## HoICl2 (space group C2/m)
r2SCAN+D4 results
remark: 4f moments left out
net spin moment: 0.00 μ_B/atom

## RbKTe2 (space group Pmc21)
HSEsol results
net spin moment: 0.00 μ_B/atom

## Li2CaTiO4 (space group I-42m)
hybrid DFT (HSE06) results
net spin moment: 0.00 μ_B/atom

## Sr3Pd2 (space group R-3)
DFT (r2SCAN) results
net spin moment: 0.00 μ_B/atom